DFT results

At the HSE06 on r²SCAN geometries level, an O atom (bonded to 3 In and 1 Ga; 3.99 Å from the defect) at an O vacancy holding one H (charge +1; as H on metal; the missing O was bonded to 1 In and 2 Ga; nearest metals Ga at 1.9 Å, Ga at 2.1 Å, In at 2.3 Å, Zn at 2.8 Å and Zn at 3.1 Å) in a-InGaZnO4 (remark: such values missed their lab check; a learned potential made the glass; includes a lasting rearrangement of the glass) shows a quadrupole coupling C_Q of ¹⁷O of 3.71 MHz. At the transition-state theory on rev-vdW-DF2//r²SCAN+rVV10 level, the reaction O-H* + Ru(chd)(CO)3 → O-Ru(CO)3(chd·H)* (Ru(chd)(CO)3 = tricarbonyl(1,3-cyclohexadiene)ruthenium) on non-crystalline SiO2 with 4.1 surface OH groups per square nanometer (1.45 nm² surface unit cell, gas-phase pressure of 10 Pa) (remark: this method missed its lab check on sticking probabilities; an approximate top, which may be no true saddle; one patch of a glass that a learned potential made; the product can fall back, so it assumes a further step that takes 1 s; the slab has a lower form) shows a log10 of the net rate per site in s⁻¹, ignoring competing reactions (150 °C) of -10.3, a log10 of the net rate per site in s⁻¹, ignoring competing reactions (250 °C) of -11.3, a log10 of the net rate per site in s⁻¹, ignoring competing reactions (350 °C) of -11.9 and a log10 of the net rate per site in s⁻¹, ignoring competing reactions (450 °C) of -12.4.